Calculated properties

DFT (LDA) run on ScBeB4 (Cmmm) finished: depth of absorption at 30.4 nm by TDDFT = 11.6 nm, depth of absorption at 58.4 nm by TDDFT = 11.0 nm, reflectance at 30.4 nm by TDDFT = 2.44 %, reflectance at 58.4 nm by TDDFT = 25.6 %
DFT (LDA) run on chalcopyrite ZnSiP2 (I-42d) finished: depth of absorption at 30.4 nm by TDDFT = 67.2 nm, depth of absorption at 58.4 nm by TDDFT = 30.4 nm, reflectance at 30.4 nm by TDDFT = 0.20 %, reflectance at 58.4 nm by TDDFT = 6.9 %, depth of absorption at 30.4 nm over that at 58.4 nm = 2.2
DFT (LDA) run on NpIr2Si2 (P4/nmm) finished: depth of absorption at 30.4 nm by TDDFT = 16.6 nm, depth of absorption at 58.4 nm by TDDFT = 9.5 nm, reflectance at 30.4 nm by TDDFT = 1.47 %, reflectance at 58.4 nm by TDDFT = 13.0 %
DFT (LDA) run on CsGdS2 (R-3m) finished: depth of absorption at 30.4 nm by TDDFT = 35.6 nm, depth of absorption at 58.4 nm by TDDFT = 13.9 nm, reflectance at 30.4 nm by TDDFT = 0.59 %, reflectance at 58.4 nm by TDDFT = 6.1 %, depth of absorption at 30.4 nm over that at 58.4 nm = 2.6
DFT-r2SCAN run on LiMoIr6 (P4/mmm) finished: depth of absorption at 30.4 nm by TDDFT = 11.9 nm, depth of absorption at 58.4 nm by TDDFT = 4.1 nm, reflectance at 30.4 nm by TDDFT = 2.0 %, reflectance at 58.4 nm by TDDFT = 30.0 %
DFT (LDA) run on K2P2S6 (Immm) finished: depth of absorption at 30.4 nm by TDDFT = 101.9 nm, depth of absorption at 58.4 nm by TDDFT = 15.5 nm, reflectance at 30.4 nm by TDDFT = 0.34 %, reflectance at 58.4 nm by TDDFT = 5.2 %, depth of absorption at 30.4 nm over that at 58.4 nm = 6.6
DFT (LDA) run on OsB2 (P63/mmc) finished: depth of absorption at 30.4 nm by TDDFT = 25.4 nm, depth of absorption at 58.4 nm by TDDFT = 5.5 nm, reflectance at 30.4 nm by TDDFT = 1.59 %, reflectance at 58.4 nm by TDDFT = 41.2 %
DFT (LDA) run on LiAlS4 (P21/c) finished: depth of absorption at 30.4 nm by TDDFT = 289.6 nm, depth of absorption at 58.4 nm by TDDFT = 16.6 nm, reflectance at 30.4 nm by TDDFT = 0.30 %, reflectance at 58.4 nm by TDDFT = 14.8 %, depth of absorption at 30.4 nm over that at 58.4 nm = 17.4
DFT (LDA) run on BaBeCl4 (I41/a) finished: depth of absorption at 30.4 nm by TDDFT = 135.0 nm, depth of absorption at 58.4 nm by TDDFT = 8.2 nm, reflectance at 30.4 nm by TDDFT = 0.46 %, reflectance at 58.4 nm by TDDFT = 12.7 %, depth of absorption at 30.4 nm over that at 58.4 nm = 16.4